{"formula": "TaW5", "sg": "Cmmm", "xc": "HSE", "lowest Γ-point phonon frequency excluding acoustic modes (imaginary reported as negative) [cm⁻¹]": 156.7}
{"formula": "SrCaAuSb", "sg": "F-43m", "xc": "GGA-PBEsol", "formation energy from the elements [eV/atom]": -0.90}
{"formula": "Y2CuAl3", "sg": "Cm", "xc": "vdW-DF3-opt2", "N(E) within ~0.2 eV of E_F [states/eV per atom]": 0.670}
{"formula": "Rh2CdHg3", "sg": "Cmmm", "xc": "GGA-PBEsol", "formation energy from the elements [eV/atom]": 0.03}
{"formula": "Ge4F4I3Br", "sg": "Cm", "xc": "vdW-DF3-opt1", "atomic volume [Å³/atom]": 23.6}
{"formula": "LuAl", "sg": "Pm-3m", "case": "+0.8% uniaxial strain along [001]", "xc": "r²SCAN", "theoretical bandgap energy [eV]": 0.00}
{"formula": "CaRuCoSi2", "sg": "I-4m2", "xc": "HSE", "theoretical bandgap energy [eV]": 0.00}
{"formula": "SrCa2LaNi", "sg": "P4/mmm", "xc": "vdW-DF-cx", "remark": "without LO-TO splitting", "highest optical phonon frequency at Γ [cm⁻¹]": 200}